Simulation summary

## ordered Mg0.25Zn0.75Se [I-42m, No. 121], Li_{Zn}, crystallographic site 4d, (x, y, z) = (0, 0.5, 0.25)
HSE06 results
remark: further charges may be stable
transition level above valence band (+1/-1): 0.07 eV
transition level below conduction band (+1/-1): 2.61 eV

## CdCN2 (cadmium cyanamide) [R-3m, No. 166], Li_{Cd}, atomic chemical potentials pinned by the products of host decomposition
r2SCAN with HSE06 band edges results
formation energy with Fermi level in mid gap: 0.31 eV